Computed values

We ran PBEsol on RbBiSTe in R3m, no. 160 and found that its minimum optical phonon frequency ω$_{min}$ at the Γ point (imaginary modes negative) is 54.61 cm^-1.